Computed values

| compound | system | theory | remark | result |
|---|---|---|---|---|
| an extra Cu atom in amorphous TiSi2O6 | Fermi level at mid-gap | DD-PBE0 on r²SCAN geometries | not checked against measurements; a learned potential made the glass | stable charge state q 1 e |
| gas-phase reaction WCp2H2 → WCp2H + H | - | a collision-limit estimate on r²SCAN-D4//PBE0-D3(BJ) | not checked against measurements | log10 of the upper limit to the high-pressure-limit rate constant (s⁻¹) at 200 °C -16.4; log10 of the upper limit to the high-pressure-limit rate constant (s⁻¹) at 300 °C -10.6; log10 of the upper limit to the high-pressure-limit rate constant (s⁻¹) at 400 °C -6.4 |
| amorphous Si<sub>3</sub>N<sub>4</sub> with 4.3 NH<sub>2</sub> and 4.3 NH per 100 Å² of surface | reaction N-H* + MoCl5 → N-MoCl4* + HCl at a full inhibitor layer of benzotriazole (bound by benzotriazole + NH2* → C6H4N3* + NH3; 3.4 per nm²), 1.16 nm² surface unit cell | rev-vdW-DF2//r²SCAN+rVV10 | not checked against measurements; its edge-sharing tetrahedra may be unusually reactive; one patch of a glass that a learned potential made; other bonds change too; the slab has a lower form | ΔE<sub>r</sub> for non-interacting reactants going to non-interacting products 0.89 eV |
| initially bare Mo(100), after adsorbing 15.2 N per nm² | 0.79 nm² cell | rev-vdW-DF2//r²SCAN+rVV10 | a rebuilt layer, which a real surface needn't reach; r2SCAN+rVV10 missed its lab check on level shifts; r2SCAN+rVV10's magnetism here may be an artefact | WF 4.30 eV; work function change relative to the unmodified surface -0.06 eV |